First-principles data

LAK predicts that Ba4TeSe3 in Pm-3m has a V/N of 39.9 Å³/atom.
DFT-PBE gives GeTiO4 in P21/c a V/N of 10.2 Å³/atom.
DFT-PBE predicts that a free-standing 2D crystal of VReS4 (+1.5% uniaxial strain along a shortest lattice vector) has an ionisation energy of 5.63 eV.
DFT-PBE gives TiPtSi in F-43m (-0.5% uniaxial strain along [001]) (remark: without LO-TO splitting) a highest phonon wavenumber at q = 0 (without LO–TO splitting) of 286 cm⁻¹.
DFT-PBE gives ZrTi2NbO8 in P-1 a ΔE_f of -3.00 eV atom⁻¹.
DFT-PBE predicts that Ti2NbVO8 in Pmmm (remark: doubtful: it includes the strain energy of another functional's geometry) has a ΔE_f of -2.74 eV atom⁻¹.
PBE+U predicts that Cs2KMnF7 in P4/mbm has a largest atomic spin magnetic moment of 2.970 μ_B.
DFT-PBE predicts that CdHgTe2 in P3m1 has a Voigt–Reuss–Hill shear modulus of 12.70 GPa, a VRH-averaged elastic modulus E of 33.94 GPa, an elastic stiffness coefficient c11 of 52.88 GPa, an elastic stiffness coefficient c12 of 28.45 GPa, an elastic stiffness coefficient c13 of 21.50 GPa and an elastic stiffness coefficient c33 of 61.66 GPa.
optB86b-vdW predicts that calcite-type vanadium borate (spins ferromagnetic) has a theoretical band gap of 0.00 eV.
SevenNet-l3i5 (machine-learned potential) predicts that AlCu in P-6m2 (+2.4% biaxial strain in the (0001) plane, other dimensions held) has a lowest optical phonon frequency at Γ (imaginary shown as negative) of 158.7 cm⁻¹.
PET-OMAD-S (machine-learned potential) predicts that Hf2TiCN2 in Imm2 has a Voigt–Reuss–Hill shear modulus of 167.1 GPa, a VRH-averaged elastic modulus E of 406.5 GPa, a Poisson's ratio from the Hill-averaged bulk and shear moduli of 0.216, a longitudinal wave velocity of the polycrystalline aggregate of 6.421 km/s, a polycrystalline shear wave velocity of 3.865 km/s and a Debye temperature from elastic constants of 572.1 K.
rev-vdW-DF2 gives MoReS4 in P-3m1 (at 4 GPa) a theoretical band gap of 0.00 eV.